First-principles data

- Hf₄CrCN₄ [No. 107]: MACE-MPA-0 (machine-learned potential) volume 11 Å³/atom